Computed values

With DD-PBE0, we obtain for H_O (one H on an O site) in amorphous InGaZnO₄ (remark: a learned potential made the glass; not checked against measurements; leaves out levels buried in the valence band; some of its traps are shallow in r2SCAN, and may ionise in a larger cell) a standard deviation over sites of the filled Kohn-Sham defect level (charge -1) of 0.45 eV.
Calculations on the AsF + Cl⁺ + 2e⁻ channel in the electron ionization of gas-phase AsFCl with r2SCAN-D4//ωB97X-D3(BJ) (remark: not checked against measurements) yield a thermochemical threshold energy at 0 K of 16.42 eV.
Calculations on a Si-on-In substitution (Si_{In}) in bixbyite diindium trioxide (charge +1, on the In site with 6 O at 2.18 Å, atom: O with 1 Si at 1.86 Å and 3 In at 2.22 to 2.31 Å, 1.9 Å from the defect) with PBEsol ΔSCF on r2SCAN geometries (remark: such values missed their lab check) yield a core-level O 1s binding-energy shift (relative to the perfect crystal) of 0.49 eV.
With ωB97M-V//ωB97X-D3(BJ), we obtain for the gas-phase dissociation SiMeI3 → SiMeI2 + I (remark: not checked against measurements) a bond dissociation energy at 0 K of 3.04 eV.
With ωB97M-V/SMD//B3LYP-D4, we obtain for Si-N bond breaking by HF(aq) plus H₃O⁺(aq) in SiCN modeled as a Si(NH₂)₃-NHSi(CH₃)₃ cluster (3 further explicit waters, etchant at 1 mol/L, its parts already together, associative path) (remark: this method missed its lab check; probably overstates the barrier, as another protonated group would leave first; ωB97M-V's Si-N barriers are far below those from measured etch rates) a Gibbs energy barrier at 25 °C (largest rise from the reactants or any minimum reached first) of 50.9 kJ/mol and a log10 of the Eyring rate per bond in s⁻¹ (25 °C, 1 mol/L of preassociated etchant) of 3.9.
Calculations on gaseous GeOCl2 (name: dichlorooxogermanium) with B2GP-PLYP-D3(BJ)//ωB97X-D3(BJ) (remark: not checked against measurements) yield an adiabatic ionization energy of 10.48 eV, a vertical electron affinity of 1.00 eV, an adiabatic electron affinity of 2.48 eV and an anion vertical detachment energy of 3.62 eV.
Calculations on H diffusion toward the bulk at the Si-terminated CoSi₂(111) surface (2.0 H atoms/nm², from its most stable site on the surface to that up to 2.58 Å deep) with r2SCAN+rVV10 on rescaled rev-vdW-DF2 geometries (remark: not checked against measurements; the thin clean slab is slightly more stable with its upper planes slid) yield an overall barrier (without zero-point energy) of 1.45 eV.
With r2SCAN, we obtain for H_i defect in amorphous In-Ga-Zn oxide, cation ratio In:Ga:Zn = 5:1:6 (charge -1, as a hydroxyl whose O is bonded to Zn at 1.99 Å, Zn at 2.08 Å, In at 2.35 Å, with the next O 2.73 Å from H) (remark: a learned potential made the glass; this method's wavenumbers just missed their lab check) a harmonic O-H stretch wavenumber of 3675 cm-1, a O-H bond length of 0.971 Å and a Bader charge of H of 0.58 e.
With r2SCAN, we obtain for an O atom (bonded to 2 In and 2 Zn; 3.18 Å from the defect) at an O vacancy (charge 0; the missing O was bonded to 1 In and 3 Zn; nearest metals Zn at 1.7 Å, Zn at 1.8 Å, In at 2.0 Å, Zn at 2.4 Å and In at 3.3 Å) in amorphous oxide of In and Zn in the atomic ratio 1:3 (remark: not checked against measurements; a learned potential made the glass; with the core hole its sign may differ) an initial-state O 1s binding-energy shift (relative to its element's mean in the defect-free film) of -0.07 eV and an initial-state O 1s binding-energy shift (relative to the same atom without the defect) of 0.05 eV.
Calculations on Ga-P bond breaking by H2O in the water-solvated Ga(OH)₂(H₂O)-PH₂ cluster model of GaP (1 further explicit water, in pure water, hydrolysis) with ωB97M-V/SMD//B3LYP-D4 (remark: this method missed its lab check; the metal has fewer neighbors than in many solids, so may react far more easily than its film; the metal may hold too few waters; ωB97M-V's barriers on metals are below measured ones) yield a Gibbs energy barrier at 25 °C (largest rise from the reactants or any minimum reached first) of 75.2 kJ/mol and a log10 of the Eyring rate per bond in s⁻¹ (25 °C, in pure water) of -0.4.
With r2SCAN-D4//PBE0-D3(BJ), we obtain for the gas-phase reaction ZnCpCl → ZnCl + Cp (remark: not checked against measurements) a bond dissociation enthalpy at 298 K of 266.8 kJ/mol.
With ωB97M-V/SMD//B3LYP-D4 with no outer waters, we obtain for the complexation equilibrium [ZrCl₅(H₂O)]⁻(aq) + Cl⁻(aq) ⇌ [ZrCl₆]²⁻(aq) + H₂O (remark: this method missed its lab check; the method's mean absolute error on like measurements is 8.1 log units) a log10 of the binding constant at 25 °C of 4.5 and a standard Gibbs energy of reaction at 25 °C of -25.8 kJ/mol.
With r2SCAN, we obtain for Si-site C at the coincidence heterointerface of CoSi₂(111) (Si termination) with Ti(0001) (one solute atom per 0.86 nm², matched at 7:12 surface cells, rotated by 10.9°, Ti strained by -2.2% and -2.2%) (remark: this method missed its lab check; an idealized interface, with no sites tried inside the Ti; the partner has distorted; the fracture surfaces are metastable; the host has moments that may be an artifact; the interface was relaxed in a higher electronic state; a lower, rearranged form isn't counted; the conductor would break within itself first) a Rice-Wang change in the work of separation per solute atom (negative if embrittling) (solute on the CoSi2 fracture surface) of 1.78 eV and a change in the work of separation per area (solute on the CoSi2 fracture surface) of 0.33 J/m².
With PBEsol, we obtain for a single Cu adatom on two layers of pseudomorphic Ni on Cu(100) (remark: the added element's arrangement is assumed) a distance to the nearest Ni atom (at its lowest site) of 2.37 Å, a height above the clean surface's outermost atom (at its lowest site) of 1.52 Å, a Bader charge (at its lowest site) of 0.02 e and a magnitude of its Hirshfeld spin moment (at its lowest site) of 0.01 μB.
With rev-vdW-DF2//r2SCAN+rVV10, we obtain for the reaction Ca* + F* + Sn(acac)2(g) → Ca(acac)* + SnF(acac)(g) at a top Ca atom (originally bonded to 7 F) on (111) surface of CaF₂ (1.52 nm² cell) (remark: not checked against measurements) a reaction energy of the ligand's uptake of 0.31 eV.
Calculations on perovskite-structured NaTaO₃ (stress-free, space group Pnma, pseudocubic axes a ≤ b ≤ c, single domain at 0 K and fixed strain) with r2SCAN+rVV10 with its own Born charges and ε∞ (remark: this method missed its lab check; the soft mode is very sensitive to the pseudopotentials) yield a static permittivity along a of 122, a static permittivity along b of 122 and a static permittivity along c of 119.
Calculations on the gas-phase formation of CrO₂(C₂H₅)Cl and Zn(C₂H₅)Cl from CrO₂Cl₂ and Zn(C₂H₅)₂ via ligand exchange with ωB97M-V//ωB97X-D3(BJ) (remark: not checked against measurements; a species has a lower, rearranged form) yield a reaction enthalpy at 298 K of -109.3 kJ/mol, a Gibbs energy of reaction at 100 °C and 1 bar of -111.0 kJ/mol, a Gibbs energy of reaction at 200 °C and 1 bar of -111.6 kJ/mol, a Gibbs energy of reaction at 300 °C and 1 bar of -112.3 kJ/mol and a Gibbs energy of reaction at 400 °C and 1 bar of -113.0 kJ/mol.
Calculations on P₄Ti₇ (space group C2/m) with rev-vdW-DF2 yield a shortest P-P distance of 3.386 Å, a shortest P-Ti distance of 2.408 Å and a shortest Ti-Ti distance of 2.771 Å.
Calculations on an In atom (bonded to 6 O; to 5 O without the defect; 4.00 Å from the defect) at interstitial H (charge -1; as H on metal; nearest metals Zn at 1.6 Å, Ga at 1.8 Å, In at 3.0 Å, Zn at 3.5 Å and In at 3.5 Å) in amorphous indium gallium zinc oxide with an atomic ratio of In:Ga:Zn = 2:1:2 with LAK on r2SCAN geometries (remark: such values missed their lab check, which had only other elements; a learned potential made the glass; usually not the lowest form at this charge; includes a lasting rearrangement of the glass; the sign means little, as η is near 1) yield a quadrupole coupling C_Q of ¹¹⁵In of 237 MHz.
With PBEsol ΔSCF on r2SCAN+rVV10 geometries, we obtain for a C atom (in C4H12N2Si; bonded to 3 H and N; C-N 1.46 Å; one of 2 alike) of reacted SiH2(NMe2)2 (split into C4H12N2Si (on O and Ru) and 2 × H (on Ru)) on Ru(0001) surface with a 1/4 ML p(2×2) oxygen adlayer in hcp hollow sites (coverage 0.99 per nm²) (remark: its lab check passed, but had no case like this; other products may be lower; the hole is probably overscreened in this small cell) a core-level C 1s binding energy (from the Fermi level, calibrated to one measured line) of 285.37 eV.
With r2SCAN+rVV10, we obtain for an F atom (in F5W; bonded to W; 2.6 Å above the adsorbate-free surface's top heavy atom; one of 2 alike) of reacted WF6 (split into F5W (on O and Zr) and F (on Zr)) on bare, unpassivated (1̄11) surface of the monoclinic polymorph of ZrO₂ (coverage 0.75 per nm²) (remark: other products may be lower) a bond length F-W of 1.86 Å.
With binary-encounter-Bethe (BEB) theory on Hartree-Fock orbitals with an ωB97M-V threshold, we obtain for gaseous HfEtCl2 (name: dichloro(ethyl)hafnium) (remark: not checked against measurements; Hartree-Fock's electronic state may differ from DFT's) a peak total electron-impact ionization cross section of 16.0 Å² and an electron energy at the peak of the ionization cross section of 70 eV.
Calculations on a Ga atom (bonded to 4 O; 3.89 Å from the defect) at an O vacancy (charge 0; the missing O was bonded to 2 In, 1 Ga and 1 Zn; nearest metals Ga at 1.7 Å, In at 2.0 Å, In at 2.2 Å, Zn at 2.2 Å and Zn at 3.1 Å) in amorphous indium gallium zinc oxide with an atomic ratio of In:Ga:Zn = 2:1:1 with HSE06 on r2SCAN geometries (remark: such values missed their lab check; a learned potential made the glass; it may ionize in a larger cell) yield a quadrupole coupling C_Q of ⁷¹Ga of -20.5 MHz.
Calculations on a P-on-O substitution (P_{O}) in m-hafnium(IV) oxide (charge +2, spin 1/2, on the O site with 3 Hf at a mean 2.08 Å, about C1 symmetry, nucleus: O with 4 Hf at 2.04 to 2.27 Å, 2.55 Å from the atom with the most spin) with HSE06 (remark: this charge is never the stable one) yield a principal ¹⁷O hyperfine value (smallest in size) of -9.03 MHz, a principal ¹⁷O hyperfine value (middle in size) of -9.20 MHz, a principal ¹⁷O hyperfine value (largest in size) of -19.7 MHz and a core-polarization part of the isotropic ¹⁷O hyperfine coupling of 2.52 MHz.
Calculations on Ge substituting for Mo at the (110) stacking fault in moly disilicide (space group I4/mmm) (with a shift of 1/4[1-11]) with r2SCAN (remark: not checked against measurements) yield a segregation energy (on the site nearest the fault plane, negative if bound) of -0.223 eV and a segregation energy (on the lowest site near the fault, negative if bound) of -0.348 eV.
Calculations on the reaction Cu(CH3CH(CH2)CH3)* + H* → Cu* + CH3CH(CH3)CH3* on Al-terminated θ-CuAl2(001) with r2SCAN+rVV10//rev-vdW-DF2 (remark: the same calculation in rev-vdW-DF2 missed its lab check; a lower minimum lies just before the saddle) yield an activation barrier from the separately adsorbed reactants of 0.57 eV.
Calculations on titanium-doped Hf₀.₅Zr₀.₅O₂ in the polar Pca2_1 phase, Ti on 12.5% of cation sites ((001) film at 0% biaxial strain, one quasi-random Hf14Zr14Ti4O64 cell, single domain, axis 1 the long one and 3 along the polarization as counted from fluorite) with LDA (remark: not checked against measurements) yield an elastic constant C11 of 376 GPa, an elastic constant C22 of 397 GPa, an elastic constant C33 of 378 GPa, an elastic constant C23 of 128 GPa, an elastic constant C13 of 108 GPa and an elastic constant C12 of 148 GPa.
Calculations on H₂S adsorbate on non-crystalline SiO₂ with an areal density of 4.1 Si-CH₃ groups per nm² (coverage 0.69 per nm², intact) with HSE06-D3//r2SCAN+rVV10 (remark: not checked against measurements; one small patch, and a learned potential made the glass) yield an adsorption energy (negative if bound) of -0.44 eV.
Calculations on gaseous Ta(NtBu)(NEt2) (name: (tert-butylimido)(diethylamido)tantalum) with PBE0-D3(BJ)//ωB97X-D3(BJ) (remark: not checked against measurements) yield a vertical ionization energy of 5.85 eV, an adiabatic ionization energy (the cation is rearranged) of 5.59 eV, a vertical electron affinity of 0.37 eV, an adiabatic electron affinity of 0.59 eV and an anion vertical detachment energy of 0.92 eV.
Calculations on a C atom (bonded to H and 2 C) of intact adsorbed acetylacetone (enol) on clean C54-TiSi₂(001) slab (coverage 0.64 per nm²) with RPBE ΔSCF on r2SCAN+rVV10 geometries (remark: its lab check passed, but had no case like this; the thin slab distorts; the surface is metastable, as it has a lower form) yield a core-level C 1s binding energy (from the Fermi level, calibrated to one measured line) of 284.17 eV.
With ωB97X-D3(BJ), we obtain for the activated complex through which HI oxidatively adds to Pt(CH₂CHCH₂)₂ in the gas phase to yield PtH(CH₂CHCH₂)₂I (singlet path) a magnitude of the imaginary frequency of 203 cm-1 and a total Hirshfeld charge on the first reactant's atoms of 0.24 e.
With B2GP-PLYP-D3(BJ)//ωB97X-D3(BJ), we obtain for the gas-phase dissociative ionization e⁻ + As(vinyl) → As⁺ + C2H3 + 2 e⁻ (remark: not checked against measurements; an atom's spin-orbit lowering may be too small) a thermochemical threshold energy at 0 K of 12.51 eV.